{"compound": "reaction Ir(acac)* → Ir(CH3C(O)CHC(CH2)O)* + H* on Al/Ir-terminated IrAl(110)", "system": "acac: acetylacetonate", "method": "harmonic transition-state theory on rev-vdW-DF2", "remark": "this method missed its lab check on barriers", "lg(k_fwd/s⁻¹) at 200 °C": 6.9, "lg(k_fwd/s⁻¹) at 300 °C": 7.9, "lg(k_fwd/s⁻¹) at 400 °C": 8.6, "log10 of the reverse rate constant in s⁻¹ at 300 °C, per site at unit coverages": 3.6}
{"compound": "PtAl2", "space_group": "Fm-3m", "system": "Al vacancy", "method": "RPBE + dilute-defect thermodynamics", "remark": "the same calculation in r2SCAN missed its lab check on diffusion in compounds", "effective formation energy at 300 °C in the stoichiometric crystal [eV]": 1.79, "apparent defect formation energy at 300 °C, 0.2 at.% excess Al [eV]": 2.18, "apparent defect formation energy at 300 °C, 0.2 at.% excess Pt [eV]": 1.51}
{"compound": "near-interface V_O at the 4H-SiC(11-20)/SiO2 interface", "system": "0.6 Å from interface 1 in a-SiO2, coordinated by 2 Si", "method": "TASK", "remark": "one site in one model; the same calculation in HSE06 missed its lab check", "effective correlation energy U_eff at charge state +1 [eV]": 0.26}
{"compound": "Ta(CH3)3Cl2* dissociation to Ta(CH3)3Cl* + Cl* over ε-TaN(10-11) with N termination", "method": "harmonic transition-state theory on optB88-vdW//rev-vdW-DF2", "remark": "the same calculation in rev-vdW-DF2 missed its lab check on barriers; it probably has a faster way to split", "lg(k_fwd/s⁻¹) at 200 °C": 10.7, "lg(k_fwd/s⁻¹) at 300 °C": 11.1, "lg(k_fwd/s⁻¹) at 400 °C": 11.3, "log10 of the reverse rate constant in s⁻¹ at 300 °C, per site at unit coverages": -1.6, "base-10 logarithm of the reactive sticking coefficient at 300 °C": 0.0}
{"compound": "Rh", "space_group": "Fm-3m", "system": "under a constant hydrostatic pressure of 4 GPa, in tension along [100], other stresses relaxed, stress and strain counted from the hydrostatic state", "method": "DFT-r2SCAN", "remark": "run without spin, though a magnetic state lies lower at the highest stress", "deformation enthalpy at 1% elongation [meV/atom]": 1.4, "deformation enthalpy at 2.5% elongation [meV/atom]": 8.8, "deformation enthalpy at 5% elongation [meV/atom]": 34.0, "deformation enthalpy at 7.5% elongation [meV/atom]": 73.4, "deformation enthalpy at 10% elongation [meV/atom]": 124.7}
{"compound": "monoclinic β-Ga2O3 (C2/m) with 8.33% of the Ga atoms replaced by Mo (3.2×10²¹ cm⁻³)", "system": "uncharged dopants in a regular array, each next to 6 oxygen atoms, r2SCAN lattice as before doping, SOC ignored", "method": "HSE06 on r2SCAN geometries", "remark": "not checked against measurements", "dopant scattering strength for electrons 1.74 eV from the band edge at scattering vector 0.87 Å⁻¹, as rms matrix element times cell volume [eV Å³]": 23}
{"compound": "Si2H6(ads) on Si0.5Ge0.5(100)-(2×1)-H, with two H per dimer, one on each atom", "system": "associative (non-dissociative) adsorption at 0.82 nm⁻²", "method": "r2SCAN+rVV10", "remark": "not checked against measurements; one random arrangement of the alloy", "adsorbate binding energy Eb (more negative = stronger binding) [eV]": -0.36}
{"compound": "CH2CC* → CH2C* + C* on the Mo/N-terminated β-Mo2N(001) surface", "method": "rev-vdW-DF2", "remark": "not checked against measurements; the program warned about an electronic state", "reaction energy at infinite separation of the adsorbed species [eV]": -0.71}
{"compound": "4H-SiC", "space_group": "P63mc, No. 186", "system": "F_{C} defect, polytype 4H, h site of the C sublattice, charge q = +1, relaxed geometry with off-site F", "method": "DFT-HSE06", "remark": "from a small supercell, whose images affect the defect strongly", "minimum fluorine–silicon separation within the combined coordination environment of F and its starting site [Å]": 1.75, "longitudinal spring constant between fluorine and its nearest silicon atom among the neighbors of its relaxed and initial positions [eV/Å²]": 5.5, "distance r(F–Si) to the 2nd nearest of the Si atoms adjacent to F or to its site before relaxation [Å]": 1.83, "spring constant for stretching between fluorine and the 2nd closest silicon atom adjacent to it or to its initial position [eV/Å²]": 1.1, "minimum fluorine–carbon separation within the combined coordination environment of F and its starting site [Å]": 2.46, "longitudinal spring constant between fluorine and its nearest carbon atom among the neighbors of its relaxed and initial positions [eV/Å²]": 4.9}
{"compound": "gas-phase reaction Ru2Cl4(CO)6 → Ru2Cl4(CO)5 + CO", "method": "PBE0-D3(BJ)", "remark": "the same calculation in ωB97M-V missed its lab check", "molar enthalpy of reaction at 298 K [kJ mol⁻¹]": 57.6, "entropy change on reaction at a temperature of 298 K and a pressure of 1 bar [J/(mol K)]": 153}
{"compound": "α-cristobalite SiO2(101) with 4.9 single silanols per nm²", "system": "reaction O-MoOCl3* + H2O → O-MoOCl2(OH)* + HCl (co-reactant's ligand exchange; following O-H* + MoOCl4 → O-MoOCl3* + HCl; the grafted Mo is bonded to one O of the surface), 1.63 nm² cell", "method": "r2SCAN+rVV10", "ΔZPE‡ (transition state minus adsorbed state) [eV]": -0.17, "ZPE correction to the transition state energy, referenced to the separated reactants [eV]": -0.04, "zero-point energy correction to the adsorption energy before reaction [eV]": 0.13, "zero-point vibrational contribution to the energy of reaction, from isolated reactants to isolated products [eV]": -0.06}
{"compound": "gas-phase reaction GeH3(NH2) → GeH2 + NH3", "method": "r2SCAN-D4//PBE0-D3(BJ)", "remark": "not checked against measurements", "enthalpy of activation at 298 K (one step) [kJ mol⁻¹]": 220.1}
{"compound": "*CH3CH(CH)NC(CH3)N → *CH3CH(C)NC(CH3)N + *H over Co(0001)", "method": "rev-vdW-DF2", "remark": "this method missed its lab check", "ETS − EIS, with the adsorbed reactant as initial state [eV]": 0.53}
{"compound": "bare Ru(0001)", "system": "band of the N-H stretch of NH bonded to C and Ru (one mode per cell) at the reacting site after the step aniline → NHPh* + H* (aniline dissociates at a bond to H), 1.0 nm² cell", "method": "rev-vdW-DF2", "remark": "not checked against measurements; the product may have lower forms", "surface-normal component of the infrared intensity per cell [km/mol]": 0.3}
{"compound": "non-crystalline Al2SiO5", "system": "reaction Al-O + H2O → Al-OH + H-O of one molecule with one Al-O bond, at the transition state for one representative 1.81 Å Al–O bond, attacked Al coordinated by 4 O, leaving O by 3 Al at 110° and 115° to that bond", "method": "r2SCAN+rVV10", "remark": "a learned potential made the glass; other bonds change too; the attacked bond doesn't fully break", "imaginary vibrational frequency with the remaining glass atoms frozen [cm-1]": 26, "d(Al–O) between the attacked and leaving atoms [Å]": 2.04, "interatomic distance from the attacked Al center to the O of the reacting molecule [Å]": 2.02, "O(molecule)–H(transferred) distance [Å]": 1.42, "leaving O–transferred H separation [Å]": 1.08}
{"compound": "pair of neutral Kr and Os atoms in vacuum", "system": "lowest state found, positive when the dipole vector (− to +) points toward Os", "method": "scalar-relativistic r2SCAN", "electric dipole moment μ(r = 1.4 Å) [D]": -0.20, "electric dipole moment μ(r = 1.5 Å) [D]": -0.39, "electric dipole moment μ(r = 1.6 Å) [D]": -0.64, "electric dipole moment μ(r = 1.8 Å) [D]": -0.77, "electric dipole moment μ(r = 2 Å) [D]": -1.53, "electric dipole moment μ(r = 2.2 Å) [D]": -3.49}
{"compound": "wurtzite Al0.75Sc0.25N with Zr on 6.25% of the cation sites and compensating vacancies on 2.08% of the cation sites", "system": "(0001) film at -2% biaxial strain, one quasi-random Al32Sc12Zr3N48 cell, single domain", "method": "DFT-r2SCAN", "remark": "not checked against measurements", "piezoelectric stress constant e33 [C m⁻²]": 2.14, "piezoelectric stress constant e31 [C m⁻²]": -0.71, "piezoelectric stress constant e15 [C m⁻²]": -0.35, "piezoelectric stress constant e31,f of a clamped thin film [C m⁻²]": -1.83}
{"compound": "Cu2O(100) with 5.6 bridging OH per nm² (a model of copper's native oxide)", "system": "reaction O-H* + RuCp2 → O-Ru(C5H5)* + CpH (RuCp2 = bis(cyclopentadienyl)ruthenium), 1.43 nm² cell", "method": "HSE06-D3(BJ)//r2SCAN+rVV10", "remark": "r2SCAN+rVV10 missed its lab check on barriers", "surface reaction barrier starting from the adsorbed state [eV]": 2.42, "transition-state energy relative to the separated reactants [eV]": 1.48}
{"compound": "gaseous VO(OMe)3", "system": "name: trimethoxooxovanadium", "method": "binary-encounter-Bethe (BEB) theory on Hartree-Fock orbitals with an ωB97M-V threshold", "remark": "not checked against measurements; Hartree-Fock's electronic state may differ from DFT's", "electron-impact ionization rate constant (Maxwellian EEDF, Te = 2 eV) [m³/s]": 1.7e-16, "electron-impact ionization rate constant (Maxwellian EEDF, Te = 3 eV) [m³/s]": 1.7e-15, "electron-impact ionization rate constant (Maxwellian EEDF, Te = 5 eV) [m³/s]": 1.4e-14, "electron-impact ionization rate constant (Maxwellian EEDF, Te = 10 eV) [m³/s]": 9e-14}
{"compound": "wurtzite GaN", "space_group": "P63mc", "system": "P on N's site next to interstitial F, charge -1", "method": "DFT-r2SCAN", "remark": "such values missed their lab check, which had only other elements", "Ga 2p binding energy shift relative to defect-free bulk in the initial-state approximation (single atom 1.8 Å from the defect centre) [eV]": -0.52, "initial-state Ga 2p BE shift vs. the perfect crystal (avg. of 2 atoms, 2.2 Å from defect center) [eV]": -0.34, "initial-state Ga 2p BE shift vs. the perfect crystal (avg. of 2 atoms, 2.8 Å from defect center) [eV]": -0.59, "Ga 2p binding energy shift relative to defect-free bulk in the initial-state approximation (single atom 3.0 Å from the defect centre) [eV]": -0.31, "Ga 2p binding energy shift relative to defect-free bulk in the initial-state approximation (single atom 3.3 Å from the defect centre) [eV]": -0.30, "Ga 2p binding energy shift relative to defect-free bulk in the initial-state approximation (single atom 3.9 Å from the defect centre) [eV]": -0.16}
{"compound": "O vacancy near the interface of m-HfO2(001) on a-SiO2", "system": "6.2 Å from interface 2 in a-SiO2, coordinated by 2 Si", "method": "HISS", "remark": "one site in one model; includes a wider rearrangement of the stack; not converged with the cell's size; the same calculation in HSE06 missed its lab check", "CTL (+2/0) relative to the m-HfO2 VBM [eV]": 3.35}
{"compound": "Al3Lu", "space_group": "Pm-3m, No. 221", "system": "Vac_{Al} defect", "method": "PBEsol + defect scattering theory", "remark": "not checked against measurements", "residual resistivity increase per at.% of defects, dilute limit [μΩ cm per at.%]": 11.0}
{"compound": "a free-standing (101) film of 6 cation layers cut from polar orthorhombic (Pca21) HfO2", "system": "polar axis c, with 3 H2O taken up on each face and 1 × (H⁺ taken off on the positive face and H⁺ added on the negative face) per 36 Å² cell", "method": "r2SCAN+rVV10", "remark": "not checked against measurements", "polar displacement ratio u_mid/u_bulk (mid-film component along u_bulk) [%]": 110, "mid-film cation–anion polar displacement (in-plane magnitude) [Å]": 0.213, "polar cation shift u⊥ w.r.t. anions (film center, toward the + face) [Å]": 0.232}
{"compound": "peroxide defect formed by hole self-trapping (charge state +2) in low-density a-InGaZnO4 (4.75 g/cm³)", "method": "HSE06 (relaxed in HSE06)", "remark": "a learned potential made the glass; not checked against measurements, and a related check on crystals missed", "standard deviation over sites at the top of the valence band of the effective correlation energy U [eV]": 0.49}
{"compound": "β-Ga2O3", "space_group": "C2/m, No. 12", "system": "Fe_{Ga} defect, octahedral Ga site, charge +2, 3 unpaired electrons, no free-carrier scattering, 1e20 defects/cm³, averaged over directions", "method": "HSE06 (partly with r2SCAN force constants) + T-matrix and Boltzmann transport", "remark": "the same calculation in r2SCAN missed its lab check on dopants that give free carriers; the defect's scattering is probably a little low; leaves out scattering by the defect's spin or reorientation; the change in the bonds probably reaches beyond the atoms calculated", "phonon thermal conductivity at 300 K with defect-induced force-constant changes but no mass difference [W/mK]": 14.5}
{"compound": "H_i defect in amorphous Ga-Zn oxide, cation ratio Ga:Zn = 1:2", "system": "site-averaged", "method": "HSE06 (relaxed in HSE06) + transition-state theory with r2SCAN prefactors", "remark": "a learned potential made the glass; not checked against measurements; in r2SCAN it would probably ionise first at some sites; a larger cell would probably lower r2SCAN's barrier at some sites", "log10(rate/s⁻¹) at T = 100 °C, hydroxyl formation from H bound to metal, lowest-barrier hop, defect charge -1": -3.4, "log10(rate/s⁻¹) at T = 250 °C, hydroxyl formation from H bound to metal, lowest-barrier hop, defect charge -1": 1.3, "log10(rate/s⁻¹) at T = 400 °C, hydroxyl formation from H bound to metal, lowest-barrier hop, defect charge -1": 4.0}
{"compound": "Sc5Rh2In4", "space_group": "Pbam, No. 55", "system": "DFT-r2SCAN optimised structure, c0 < a0 < b0", "method": "LAK + Boltzmann transport with a constant relaxation time", "remark": "the same calculation in r2SCAN missed its lab check on Hall coefficients for a constant mean free path; a component's sign depends on the scattering that is assumed; so anisotropic that a polycrystal's value can lie far from the mean", "295 K ordinary Hall coeff. (low field, B along a, − for electrons, + for holes) [×10⁻¹⁰ m³/C]": -1.12, "low-field Hall coefficient R0 for H ∥ b at T = 295 K [×10⁻¹⁰ m³/C]": -0.783, "ordinary part of the weak-field Hall coefficient at 295 K for H//c (RH < 0 if electron-like) [×10⁻¹⁰ m³/C]": -6.82, "ordinary Hall coefficient R0 in the weak-field limit at 295 K, averaged over directions (negative for electron-like carriers) [×10⁻¹⁰ m³/C]": -2.91}
{"compound": "adsorbed C monomer on clean α-Al2O3(0001)", "method": "r2SCAN+rVV10", "adatom–O bond length (shortest) at the most stable site [Å]": 1.43, "adatom z coordinate at its ground-state site, with the clean surface's topmost atom at z = 0 [Å]": 1.34, "atoms-in-molecules (AIM) charge at the lowest-energy site [e]": -0.18, "abs(μ_spin) on the adatom (Hirshfeld, lowest site) [Bohr magnetons]": 0.01}
{"compound": "AlH(CH3)2* dissociation to AlH(CH3)* + CH3* on the Al termination of θ-CuAl2(001) at a precoverage of 21.9 Cu atoms nm⁻²", "system": "periodic surface cell of 1.46 square nanometres", "method": "r2SCAN+rVV10//rev-vdW-DF2", "remark": "this method puts whole depositions too far uphill; the surface itself rearranges; the layer rearranges into a lower form than its reference; it may split as it lands; a bond is so stretched that an adsorbate may be little more than its pieces; an adsorbed state may be short-lived; the layer has a lower arrangement that the search missed; the layer is metastable", "reaction energy at infinite separation of the adsorbed species [eV]": 0.07}
{"compound": "wz-AlN with a cation-site Er concentration of 4.17%", "system": "relaxed lattice parameters and positions (zero stress), one Al46Er2N48 SQS, no configurational averaging", "method": "DFT (LDA)", "remark": "the same calculation in r2SCAN+rVV10 missed its lab check", "kt² [%]": 8.9}
{"compound": "the gas-phase protolysis PtCl2(CO)2 + CH3CH(CH3)OH → Pt(CH3CH(CH3)O)Cl(CO)2 + HCl", "method": "ωB97M-V//ωB97X-D3(BJ)", "remark": "this method missed its lab check on activation energies", "enthalpy change at 298 K from the separated reactants to the singlet activated complex of step 1 of 2 [kJ mol⁻¹]": 79.2}
{"compound": "Ge–O hydrolysis of SiGe oxide by liquid water (cluster model: Ge(OH)3-OSiH3)", "system": "extra explicit H2O: 3, medium: pure water, mechanism: associative", "method": "r2SCAN-D4/SMD//B3LYP-D4", "remark": "this method missed its lab check", "ΔG of the reactant complex vs. separated reactants (25 °C) [kJ mol⁻¹]": 8.4, "G(TS1) − G(separated reactants) for Ge–O formation at 25 °C [kJ mol⁻¹]": 24.4, "Gibbs free energy of the first intermediate (adduct) relative to the separated reactants at 25 °C [kJ mol⁻¹]": 18.6, "ΔG(IM2) relative to isolated reactants (adduct, T = 25 °C) [kJ mol⁻¹]": 34.0, "relative Gibbs energy of intermediate 3 (adduct, 25 °C, separated reactants = 0) [kJ mol⁻¹]": 35.4, "Gibbs energy ΔG of the post-reactive complex relative to the reactants at infinite separation (25 °C) [kJ mol⁻¹]": 15.0}